Computed values

- H-covered Si(110) with one adatom bound to each topmost Si, etch step (*Si)SiF3 + H2O(g) → *SiH + SiF3(OH)(g) (H2O breaking the last Si-Si back bond; once the site has reacted with 2 HF), simulation cell of 1.25 nm²: HSE06-D3(BJ)//r2SCAN+rVV10 with a ωB97M-V cluster correction (remark: not checked against measurements) adsorption energy of the pre-reaction complex (negative if exothermic) -0.15 eV
- α-cristobalite SiO$_2$(101) with 4.9 single Si-OH groups per nm², reaction O-HfCl(OH)2* + H2O → O-Hf(OH)3* + HCl (co-reactant's ligand exchange; following O-H* + HfCl4 → O-HfCl3* + HCl and then O-HfCl3* + H2O → O-HfCl2(OH)* + HCl and then O-HfCl2(OH)* + H2O → O-HfCl(OH)2* + HCl; the grafted Hf is bonded to one O and one OH of the surface), A = 1.63 nm² per surface cell: HSE06-D3(BJ)//r2SCAN+rVV10 (remark: not checked against measurements) precursor-state adsorption energy before reaction (negative = bound) -0.70 eV, reaction energy from separated reactants to separated products 0.44 eV, pre-desorption reaction energy, from separated reactants to adsorbed products 0.05 eV, desorption energy of the gaseous product 0.39 eV